Calculated properties

tetragonal SrCuSeF (P4/nmm)
functional: HSE06 with spin-orbit coupling where it matters, at 300 K
HSE06 hole DOS mass: 1.65 mₑ